Simulation summary

Calculations on the GaN–a-Ta0.8Al0.2O2.3 interface with DFT (r2SCAN) (remark: a learned potential made the glass) yield an insulator density of 6.38 g/cc and an ε∞ of the gate dielectric of 3.74.

Calculations on the GaN–a-Si0.8Mg0.2O1.8 interface with DFT (r2SCAN) (remark: a learned potential made the glass) yield an insulator density of 2.25 g/cc and an ε∞ of the gate dielectric of 2.16.

With DFT (r2SCAN), we obtain for amorphous Ca0.6Ta0.4O1.6 on 4H-SiC (remark: a learned potential made the glass) an insulator density of 5.17 g/cc and an ε∞ of the gate dielectric of 3.35.

Calculations on the 4H-SiC–a-Hf0.9Mg0.1O1.9 interface with DFT (r2SCAN) (remark: a learned potential made the glass) yield an insulator density of 8.67 g/cc and an ε∞ of the gate dielectric of 4.08.

Calculations on the GaN–a-GaTaO4 interface with DFT (r2SCAN) (remark: a learned potential made the glass) yield an insulator density of 5.92 g/cc and an ε∞ of the gate dielectric of 3.50.

With DFT (r2SCAN), we obtain for the GaN–a-TaO2.14N0.24 interface (remark: a learned potential made the glass) an insulator density of 7.27 g/cc and an ε∞ of the gate dielectric of 4.33.

Calculations on the GaN–a-Al0.6Zr0.4O1.7 interface with DFT (r2SCAN) (remark: a learned potential made the glass) yield an insulator density of 4.01 g/cc and an ε∞ of the gate dielectric of 3.43.

With DFT (r2SCAN), we obtain for the 4H-SiC–a-Sc0.6Hf0.4O1.46N0.16 interface (remark: a learned potential made the glass) an insulator density of 6.16 g/cc and an ε∞ of the gate dielectric of 4.44.